Simulation summary

LAK on r2SCAN geometries run on amorphous InGaZnO4 of low density (5.24 g/cm³), O atom (neighbours Ga at 1.83 Å (which has 4 O), Ga at 1.88 Å (3 O), In at 2.09 Å (5 O); 3.16 Å from the defect) at an O vacancy (charge +1; the missing O was bonded to 2 Ga and 2 Zn; nearest metals Ga at 1.7 Å, Zn at 2.1 Å, Zn at 2.3 Å, Ga at 2.6 Å and Zn at 3.5 Å) (remark: a learned potential made the glass; the structure isn't a minimum in HSE06; this form is never the stable one in HSE06) finished: net s spin on the atom (in its PAW sphere) = 0.004 electrons, net p spin on the atom (in its PAW sphere) = 0.043 electrons